Computed values

compound  space group  case  method  result  expt.
tetragonal MgZnTe2  P-4m2  -  r2SCAN  theoretical density 4.60 g/cm^3; energy relative to competing phases 20 meV per atom; atomization energy per atom 2.73 eV per atom  -
(101)-oriented tetragonal Hf4GaP surface  P4/mcc  -  r2SCAN+rVV10  surface energy σ 2.32 J m⁻²  -
orthorhombic Zr3WN6  Iba2  -  r2SCAN  cell volume per atom 12.7 Å^3/atom  -
orthorhombic Mg2CdSeS2  Cmc2_1  -  HSE06  calculated smallest direct band-gap energy Eg,dir 3.44 eV; bandgap calculated with spin–orbit coupling (SOC) 3.36 eV  -
tetragonal AgIn2SbTe2  I-4m2  start: HSE06  GW (G0W0@HSE06)  calculated energy band gap 0.63 eV  -
cubic MnCo3  Pm-3m  -  r2SCAN  cell volume per atom 11.7 Å^3/atom  -
cubic Nb6Pd7Al16  Fm-3m  -  r2SCAN+rVV10  formation enthalpy -0.58 eV per atom  -
(310)-oriented monoclinic Sr5Fe5O14 surface  C2/m  -  r2SCAN  surface energy σ 1.18 J m⁻²  -
(10-10)-oriented anti-NiAs-type niobium mononitride surface  -  -  r2SCAN  work function Φ 3.66 eV  NbN (phase not stated): work function 3.92 eV
Pr2Mo2C3  P21/c  -  r2SCAN  elastic shear modulus 65 GPa; Young's modulus 171 GPa  -
orthorhombic MnPt15Se16  Fmm2  -  r2SCAN  formation enthalpy -0.40 eV per atom  -
(110)-oriented full-Heusler Co2FeSn surface  -  -  RPBE  energy of nitrogen adsorption with the revised Perdew–Burke–Ernzerhof (RPBE) functional -0.22 eV  -